{"compound": "GeO8Si2Zr", "space_group": "I-42m", "method": "MACE-MPA-0 (machine-learned potential)", "min. optical phonon freq. at Γ (imag. as negative) [cm-1]": 68.19}
{"compound": "Cd5Hg2Te7", "space_group": "R3m", "method": "PET-OMat-S (machine-learned potential)", "min. optical phonon freq. at Γ (imag. as negative) [cm-1]": 14.59}
{"compound": "Cu2FeNi4", "space_group": "C2/m", "method": "DFT (PBEsol)", "min. optical phonon freq. at Γ (imag. as negative) [cm-1]": 122.7}
{"compound": "C10H14O4Pt", "space_group": "P-1", "system": "at 3 GPa", "method": "r2SCAN+rVV10", "min. optical phonon freq. at Γ (imag. as negative) [cm-1]": 92.52}
{"compound": "HfInN4Zr2", "space_group": "P2/m", "method": "r2SCAN meta-GGA", "min. optical phonon freq. at Γ (imag. as negative) [cm-1]": 71.23}
{"compound": "TiMo2", "space_group": "Fd-3m", "method": "DFT (PBEsol)", "min. optical phonon freq. at Γ (imag. as negative) [cm-1]": 157.8}
{"compound": "AsInO4", "space_group": "C222_1", "method": "SevenNet-l3i5+D3(BJ) (machine-learned potential)", "min. optical phonon freq. at Γ (imag. as negative) [cm-1]": 45.94}
{"compound": "CoCuPt4W2", "space_group": "P4/mmm", "method": "EAM (force field)", "min. optical phonon freq. at Γ (imag. as negative) [cm-1]": 71.47}